First-principles data

Q: What does r2SCAN+D3(BJ)-ATM give for a neutral Sr-on-Sb antisite in Sr2InSbO6 (space group P21/c) (40-atom cell, from the pure elements) (remark: doubtful: it includes the strain energy of another functional's geometry)?
A: The E_form is 5.7 eV.

Q: What does r2SCAN give for the neutral strontium vacancy in PtCa2Sr (space group Pnma) (32-atom cell, from the pure elements) (remark: doubtful)?
A: The E_form is 1.6 eV.

Task: estimate the HSE06 result for ZnNaCsS2 (space group C2/c).
Answer: ΔHf -1.1 eV per atom

Q: What does HSE06 give for the (100) face of Zn5Ag4 (space group I4/mmm) (8.2 Å film) (remark: doubtful: it includes the strain energy of another functional's geometry)?
A: The surface formation energy is 1.0 J/m2.

Task: estimate the r2SCAN+SOC result for Ir6Zr2B (space group Fm-3m).
Answer: average DOS within approximately ±0.2 eV of the Fermi level 0.370 states/eV per atom

Q: What does rev-vdW-DF2 give for TeSe5 (space group C2) (remark: doubtful: the gap is so narrow that the bands may be inverted)?
A: The directional harmonic mean hole mass ⟨1/mh*⟩⁻¹ is 0.178 m0.

Q: What does PBEsol give for a substitutional silicon impurity at the titanium site (11-fold site) in SnTi2 (space group P63/mmc) (1 in 24)?
A: The average DOS within approximately ±0.4 eV of the Fermi level is 0.928 states/eV per atom.

Q: What does HSEsol give for the (110) face of Zn5NbZr4 (space group P4/mmm) (4.8 Å film)?
A: The calculated bandgap is 0.0 eV.

Q: What does AM05 give for the (100) face of ordered Mg0.4Cd0.2Zn0.4Te (space group I-4m2) (4.4 Å film)?
A: The valence band maximum below the vacuum level is 5.4 eV.

Task: estimate the LDA result for the (001) surface of FePd3Cu (space group Cmcm) (3.9 Å film).
Answer: average DOS within approximately ±0.2 eV of the Fermi level 1.022 states/eV per atom, spin polarization P close to the Fermi level -60.73 % and maximum local spin moment 3.169 μ_B

Q: What does r2SCAN give for AuScY2 (space group Imm2)?
A: The ΔHf is -0.5 eV per atom.

Task: estimate the PBEsol result for the (010) surface of Sc3TaNb2C6 (space group C2/m) (9.5 Å film).
Answer: WF 3.5 eV